Relaxed structures from a DFT study of the reaction Si (adatom) + In (top layer) → Si (top layer) + In (adatom) (incorporation of an adatom) on clean InAs(110)

They can include metastable forms and reference structures, such as a clean host or a free molecule. Learned potentials proposed many of the starting structures, and made any amorphous part.

A slab (As30H12In30Si), relaxed in r2SCAN+rVV10 with the first 24 atoms held:
73
Lattice="12.9031 0 0 0 12.1652 0 0 0 25" pbc="T T F"
H 0 1.01 6
H 4.301 1.01 6
H 8.602 1.01 6
H 0 7.093 6
H 4.301 7.093 6
H 8.602 7.093 6
H 2.151 3.679 6.18
H 6.452 3.679 6.18
H 10.753 3.679 6.18
H 2.151 9.761 6.18
H 6.452 9.761 6.18
H 10.753 9.761 6.18
In 0 0 7.429
In 4.301 0 7.429
In 8.602 0 7.429
As 2.151 4.562 7.429
As 6.452 4.562 7.429
As 10.753 4.562 7.429
In 0 6.083 7.429
In 4.301 6.083 7.429
In 8.602 6.083 7.429
As 2.151 10.645 7.429
As 6.452 10.645 7.429
As 10.753 10.645 7.429
In 2.136 2.939 9.523
In 6.466 2.939 9.523
In 10.753 2.952 9.544
In 2.15 9.028 9.53
In 6.453 9.028 9.53
As 4.301 1.436 9.596
As 8.608 1.415 9.615
As 12.897 1.415 9.615
As 4.301 7.509 9.603
As 8.611 7.512 9.609
As 12.895 7.512 9.609
In 10.753 9.052 9.551
As 2.13 4.416 11.705
As 6.472 4.415 11.704
In 4.301 5.897 11.667
In 8.612 5.961 11.718
In 12.894 5.961 11.718
As 2.158 10.522 11.719
As 6.444 10.522 11.719
As 10.753 10.558 11.739
In 4.301 12.064 11.706
As 10.753 4.41 11.75
In 0.017 12.081 11.764
In 8.584 12.081 11.765
As 4.301 1.468 13.846
As 4.301 7.365 13.833
As 0.003 7.524 13.849
As 8.6 7.524 13.849
As 0.057 1.459 13.933
As 8.545 1.46 13.933
In 2.204 8.981 13.887
In 6.398 8.98 13.887
In 10.753 9.038 13.924
In 10.753 2.934 13.992
In 2.205 3.072 14.006
In 6.396 3.073 14.006
In 8.614 11.572 15.549
In 12.891 11.572 15.549
In 4.301 11.654 15.509
In 0.066 5.575 15.59
In 8.537 5.575 15.59
Si 4.301 6.131 15.889
As 2.439 4.57 16.184
As 6.164 4.57 16.184
As 2.204 10.285 16.224
As 6.399 10.285 16.224
As 10.753 4.3 16.274
As 10.753 10.275 16.285
In 4.3 8.396 17.707

A slab (As30H12In30Si), relaxed in r2SCAN+rVV10 with the first 24 atoms held:
73
Lattice="12.9031 0 0 0 12.1652 0 0 0 25" pbc="T T F"
H 0 1.01 6
H 4.301 1.01 6
H 8.602 1.01 6
H 0 7.093 6
H 4.301 7.093 6
H 8.602 7.093 6
H 2.151 3.679 6.18
H 6.452 3.679 6.18
H 10.753 3.679 6.18
H 2.151 9.761 6.18
H 6.452 9.761 6.18
H 10.753 9.761 6.18
In 0 0 7.429
In 4.301 0 7.429
In 8.602 0 7.429
As 2.151 4.562 7.429
As 6.452 4.562 7.429
As 10.753 4.562 7.429
In 0 6.083 7.429
In 4.301 6.083 7.429
In 8.602 6.083 7.429
As 2.151 10.645 7.429
As 6.452 10.645 7.429
As 10.753 10.645 7.429
In 2.145 2.939 9.522
In 6.445 2.937 9.518
In 10.763 2.946 9.541
In 2.141 9.035 9.537
In 6.471 9.031 9.534
In 10.744 9.049 9.543
As 0.006 1.41 9.617
As 4.296 1.415 9.611
As 8.6 1.43 9.603
As 4.3 7.521 9.613
As 8.612 7.506 9.601
As 12.895 7.516 9.605
As 2.132 4.414 11.712
As 6.46 4.446 11.677
As 10.76 4.422 11.726
In 4.289 5.922 11.688
In 8.623 5.97 11.725
In 12.891 5.971 11.717
As 2.157 10.494 11.748
As 6.456 10.496 11.741
As 10.746 10.572 11.718
In 4.307 12.025 11.718
In 8.578 12.093 11.743
In 0.022 12.072 11.768
As 4.345 1.388 13.876
As 12.865 1.461 13.926
As 8.578 1.56 13.866
In 2.193 2.902 13.91
In 6.397 3.079 13.94
As 4.313 7.422 13.915
As 8.64 7.374 13.908
As 12.854 7.527 13.851
In 6.559 8.937 13.911
In 2.128 8.975 13.95
In 10.663 9.024 13.873
In 10.733 3.108 14.051
Si 4.334 5.552 15.327
In 4.271 11.549 15.541
In 0.021 11.578 15.542
In 8.587 11.721 15.495
In 0.007 5.553 15.562
As 2.41 4.478 16.085
As 6.225 4.582 16.119
As 6.502 10.319 16.205
As 10.686 10.349 16.209
As 10.759 4.342 16.345
As 2.143 10.25 16.29
In 8.631 6.161 16.351
In 8.587 8.79 17.972

A slab (As30H12In30Si), relaxed in r2SCAN+rVV10 with the first 24 atoms held:
73
Lattice="12.9031 0 0 0 12.1652 0 0 0 25" pbc="T T F"
H 0 1.01 6
H 4.301 1.01 6
H 8.602 1.01 6
H 0 7.093 6
H 4.301 7.093 6
H 8.602 7.093 6
H 2.151 3.679 6.18
H 6.452 3.679 6.18
H 10.753 3.679 6.18
H 2.151 9.761 6.18
H 6.452 9.761 6.18
H 10.753 9.761 6.18
In 0 0 7.429
In 4.301 0 7.429
In 8.602 0 7.429
As 2.151 4.562 7.429
As 6.452 4.562 7.429
As 10.753 4.562 7.429
In 0 6.083 7.429
In 4.301 6.083 7.429
In 8.602 6.083 7.429
As 2.151 10.645 7.429
As 6.452 10.645 7.429
As 10.753 10.645 7.429
In 2.136 2.942 9.53
In 6.46 2.926 9.502
In 10.758 2.952 9.547
In 2.142 9.033 9.538
In 6.456 9.023 9.523
In 10.759 9.051 9.549
As 4.293 1.428 9.601
As 8.612 1.417 9.611
As 12.9 1.409 9.621
As 4.296 7.515 9.605
As 8.615 7.514 9.608
As 12.897 7.506 9.611
As 6.466 4.446 11.642
As 2.129 4.415 11.721
In 4.282 5.915 11.68
In 8.625 5.965 11.723
In 12.894 5.963 11.728
As 6.445 10.544 11.692
As 10.772 10.541 11.747
In 4.268 12.049 11.708
In 8.617 12.069 11.748
As 10.755 4.414 11.753
As 2.143 10.492 11.752
In 0.024 12.093 11.787
In 6.42 3.003 13.842
In 6.423 8.984 13.823
As 4.291 1.434 13.852
As 0.042 1.514 13.94
As 8.582 1.457 13.904
As 4.303 7.368 13.863
As 8.592 7.475 13.872
As 12.89 7.516 13.864
In 10.724 9.025 13.943
In 10.742 3.008 14.034
In 2.225 3.082 14.031
In 2.181 8.977 13.962
In 4.217 11.608 15.516
In 8.622 11.589 15.537
In 12.893 11.622 15.54
In 0.069 5.607 15.646
In 8.51 5.69 15.842
Si 4.399 5.997 15.838
As 6.16 4.38 16.045
As 2.456 4.576 16.243
As 6.403 10.308 16.16
As 10.754 4.328 16.341
As 2.12 10.291 16.278
As 10.755 10.308 16.277
In 6.352 7.456 17.206

A slab (As30H12In30Si), relaxed in r2SCAN+rVV10 with the first 24 atoms held:
73
Lattice="12.9031 0 0 0 12.1652 0 0 0 25" pbc="T T F"
H 0 1.01 6
H 4.301 1.01 6
H 8.602 1.01 6
H 0 7.093 6
H 4.301 7.093 6
H 8.602 7.093 6
H 2.151 3.679 6.18
H 6.452 3.679 6.18
H 10.753 3.679 6.18
H 2.151 9.761 6.18
H 6.452 9.761 6.18
H 10.753 9.761 6.18
In 0 0 7.429
In 4.301 0 7.429
In 8.602 0 7.429
As 2.151 4.562 7.429
As 6.452 4.562 7.429
As 10.753 4.562 7.429
In 0 6.083 7.429
In 4.301 6.083 7.429
In 8.602 6.083 7.429
As 2.151 10.645 7.429
As 6.452 10.645 7.429
As 10.753 10.645 7.429
In 2.147 2.941 9.522
In 6.455 2.941 9.522
In 10.753 2.95 9.539
In 2.152 9.031 9.536
In 6.45 9.031 9.536
In 10.753 9.045 9.545
As 4.301 1.422 9.608
As 8.604 1.421 9.611
As 12.902 1.421 9.61
As 4.301 7.507 9.61
As 8.606 7.514 9.604
As 12.899 7.514 9.604
As 2.14 4.428 11.7
As 6.461 4.429 11.7
As 10.753 4.434 11.732
In 4.301 5.929 11.706
In 8.605 5.971 11.715
In 12.9 5.971 11.716
As 2.148 10.505 11.736
As 6.454 10.505 11.736
As 10.753 10.543 11.73
In 4.301 12.03 11.711
In 0.011 12.068 11.744
In 8.591 12.068 11.744
As 8.604 7.532 13.85
As 12.901 7.533 13.85
As 4.301 1.391 13.868
As 0.025 1.465 13.894
As 8.576 1.465 13.894
In 2.209 2.981 13.927
In 6.393 2.981 13.927
As 4.301 7.444 13.857
In 10.752 9.062 13.944
In 10.752 2.966 13.961
In 2.176 9.026 13.963
In 6.426 9.026 13.963
In 0.006 11.619 15.549
In 8.596 11.619 15.549
In 0.041 5.59 15.585
In 8.56 5.59 15.585
In 4.301 11.587 15.575
Si 4.301 6.117 15.823
As 2.44 4.552 16.041
As 6.161 4.552 16.04
As 10.752 4.284 16.28
As 2.143 10.311 16.287
As 6.459 10.311 16.287
As 10.752 10.339 16.271
In 4.301 5.261 18.465

A slab (As30H12In30Si), relaxed in r2SCAN+rVV10 with the first 24 atoms held:
73
Lattice="12.9031 0 0 0 12.1652 0 0 0 25" pbc="T T F"
H 0 1.01 6
H 4.301 1.01 6
H 8.602 1.01 6
H 0 7.093 6
H 4.301 7.093 6
H 8.602 7.093 6
H 2.151 3.679 6.18
H 6.452 3.679 6.18
H 10.753 3.679 6.18
H 2.151 9.761 6.18
H 6.452 9.761 6.18
H 10.753 9.761 6.18
In 0 0 7.429
In 4.301 0 7.429
In 8.602 0 7.429
As 2.151 4.562 7.429
As 6.452 4.562 7.429
As 10.753 4.562 7.429
In 0 6.083 7.429
In 4.301 6.083 7.429
In 8.602 6.083 7.429
As 2.151 10.645 7.429
As 6.452 10.645 7.429
As 10.753 10.645 7.429
In 2.145 2.949 9.527
In 6.449 2.934 9.518
In 10.756 2.94 9.535
In 2.159 9.042 9.546
In 6.431 9.033 9.537
In 10.769 9.04 9.539
As 0.006 1.414 9.616
As 4.293 1.42 9.611
As 8.601 1.413 9.613
As 0.008 7.513 9.607
As 4.294 7.502 9.617
As 8.605 7.536 9.585
As 2.14 4.44 11.702
As 6.451 4.471 11.662
As 10.751 4.452 11.71
In 0.002 5.983 11.73
In 8.606 5.991 11.684
As 10.785 10.529 11.728
In 4.288 12.044 11.728
In 8.586 11.986 11.698
In 4.281 5.972 11.751
As 2.163 10.469 11.78
As 6.416 10.481 11.754
In 0.04 12.059 11.753
As 8.574 1.432 13.802
As 8.588 7.624 13.775
As 4.306 1.448 13.863
As 0.051 1.478 13.885
In 10.752 2.933 13.892
In 6.421 3.023 13.864
As 12.885 7.488 13.909
In 2.21 3.052 13.965
As 4.3 7.304 14.017
In 2.204 8.947 14.01
In 6.338 9.012 14.003
In 10.773 9.09 13.97
In 8.595 5.684 15.454
In 0.017 11.637 15.544
In 0.131 5.505 15.62
In 4.287 11.636 15.563
In 8.588 11.679 15.611
As 6.337 4.494 16.091
As 10.687 4.289 16.208
As 2.442 4.432 16.207
Si 4.281 6.094 16.165
As 2.15 10.333 16.282
As 6.437 10.359 16.297
As 10.756 10.381 16.287
In 8.233 2.48 16.957
